{"formula": "potassium pentavanadate", "sg": "P-1, #2", "xc": "r²SCAN", "volumetric mass density [g/cm^3]": 2.87, "energy relative to competing phases [meV/atom]": 39, "cohesive energy per atom [eV atom⁻¹]": 5.49}
{"formula": "Ac₃Sb₂S₂", "sg": "I2₁3, #199", "xc": "r²SCAN", "volumetric mass density [g/cm^3]": 7.59, "energy relative to competing phases [meV/atom]": 139, "cohesive energy per atom [eV atom⁻¹]": 4.89, "density of states at the Fermi level [per eV per atom]": 0.46}
{"formula": "PbC₂N₂H₇I₂Br", "sg": "P1, #1", "xc": "optB86b-vdW", "volumetric mass density [g/cm^3]": 3.85, "energy relative to competing phases [meV/atom]": 59}
{"formula": "MgNi2Sb", "sg": "Fm-3m", "xc": "r²SCAN", "volumetric mass density [g/cm^3]": 7.67, "energy relative to competing phases [meV/atom]": 127, "cohesive energy per atom [eV atom⁻¹]": 3.59, "density of states at the Fermi level [per eV per atom]": 0.39}
{"formula": "Li₆Zn₁₃O₁₆", "sg": "P-43n, #218", "xc": "r²SCAN", "volumetric mass density [g/cm^3]": 5.01, "energy relative to competing phases [meV/atom]": 32, "cohesive energy per atom [eV atom⁻¹]": 3.82}
{"formula": "InSi₂P", "sg": "Cmcm, #63", "xc": "r²SCAN+rVV10", "volumetric mass density [g/cm^3]": 3.71, "cohesive energy per atom [eV atom⁻¹]": 4.05}
{"formula": "Sc₃SeS₂", "sg": "P-3m1, #164", "xc": "r²SCAN", "volumetric mass density [g/cm^3]": 4.15, "energy relative to competing phases [meV/atom]": 47, "cohesive energy per atom [eV atom⁻¹]": 5.43, "density of states at the Fermi level [per eV per atom]": 0.53}
{"formula": "Y₄Ni₃ZrO₁₄", "sg": "R-3m, #166", "xc": "r²SCAN+U", "volumetric mass density [g/cm^3]": 5.65, "energy relative to competing phases [meV/atom]": 72}
{"formula": "Nb2GaN", "sg": "P63/mmc", "xc": "r²SCAN", "volumetric mass density [g/cm^3]": 8.10, "energy relative to competing phases [meV/atom]": 82, "cohesive energy per atom [eV atom⁻¹]": 5.93, "density of states at the Fermi level [per eV per atom]": 0.28}
{"formula": "LiBiS₂", "sg": "Pnma, #62", "xc": "r²SCAN", "volumetric mass density [g/cm^3]": 4.90, "energy relative to competing phases [meV/atom]": 12, "cohesive energy per atom [eV atom⁻¹]": 3.28}
{"formula": "Na₂AgCu₃O₆", "sg": "C2/m, #12", "xc": "r²SCAN+U", "volumetric mass density [g/cm^3]": 5.28, "energy relative to competing phases [meV/atom]": 29}
{"formula": "tetragonal AGS", "xc": "r²SCAN", "volumetric mass density [g/cm^3]": 4.66, "energy relative to competing phases [meV/atom]": -71, "cohesive energy per atom [eV atom⁻¹]": 3.54, "experimental value": "density = 4.72 g/cm³ (chalcopyrite, X-ray)"}
{"formula": "SrPbCu₄O₄", "sg": "P-1, #2", "xc": "r²SCAN+U", "volumetric mass density [g/cm^3]": 6.76, "energy relative to competing phases [meV/atom]": 12}
{"formula": "CsSnAs", "sg": "P6₃mc, #186", "xc": "r²SCAN", "volumetric mass density [g/cm^3]": 5.00, "energy relative to competing phases [meV/atom]": 18, "cohesive energy per atom [eV atom⁻¹]": 2.75}
{"formula": "Ta₃B₄", "sg": "Immm, #71", "xc": "r²SCAN", "volumetric mass density [g/cm^3]": 13.49, "energy relative to competing phases [meV/atom]": 0, "cohesive energy per atom [eV atom⁻¹]": 7.77, "density of states at the Fermi level [per eV per atom]": 0.24, "experimental value": "density = 13.6 g/cm³ (Nb3B4 type, X-ray)"}
{"formula": "Sr₂PtAu", "sg": "Fm-3m, #225", "xc": "r²SCAN+rVV10", "volumetric mass density [g/cm^3]": 9.29, "cohesive energy per atom [eV atom⁻¹]": 4.23, "density of states at the Fermi level [per eV per atom]": 0.50}
{"formula": "KCd6ScTe8", "sg": "P-3m1", "xc": "r²SCAN+rVV10", "volumetric mass density [g/cm^3]": 5.41, "energy relative to competing phases [meV/atom]": 23, "cohesive energy per atom [eV atom⁻¹]": 2.81}
{"formula": "Ta₄WGa₃C", "sg": "P6₃22, #182", "xc": "r²SCAN", "volumetric mass density [g/cm^3]": 14.05, "energy relative to competing phases [meV/atom]": 6, "cohesive energy per atom [eV atom⁻¹]": 6.62, "density of states at the Fermi level [per eV per atom]": 0.45}
{"formula": "ScSbO₄", "sg": "P2/c, #13", "xc": "r²SCAN", "volumetric mass density [g/cm^3]": 5.48, "energy relative to competing phases [meV/atom]": -87, "cohesive energy per atom [eV atom⁻¹]": 5.55}
{"formula": "kesterite-type copper zinc silicon selenide", "xc": "r²SCAN", "volumetric mass density [g/cm^3]": 5.28, "energy relative to competing phases [meV/atom]": -2, "cohesive energy per atom [eV atom⁻¹]": 3.50, "experimental value": "Cu2ZnSiSe4 (orthorhombic wurtz-stannite, Pmn21): density = 5.25 g/cm³ (calculated from X-ray cell)"}
{"formula": "Ag₂HgZn₂", "sg": "I4/mmm, #139", "xc": "r²SCAN+rVV10", "volumetric mass density [g/cm^3]": 11.04, "energy relative to competing phases [meV/atom]": 49, "cohesive energy per atom [eV atom⁻¹]": 2.08, "density of states at the Fermi level [per eV per atom]": 0.21}
{"formula": "AgGeSbSe₃", "sg": "Cc, #9", "xc": "r²SCAN", "volumetric mass density [g/cm^3]": 5.62, "cohesive energy per atom [eV atom⁻¹]": 3.02}
{"formula": "In₄S₅", "sg": "P-3m1, #164", "xc": "PBEsol", "volumetric mass density [g/cm^3]": 5.15, "energy relative to competing phases [meV/atom]": 35, "density of states at the Fermi level [per eV per atom]": 0.22}
{"formula": "TiTeSe₂O₈", "sg": "C2/c, #15", "xc": "r²SCAN+rVV10", "volumetric mass density [g/cm^3]": 4.57, "energy relative to competing phases [meV/atom]": 21, "cohesive energy per atom [eV atom⁻¹]": 4.49}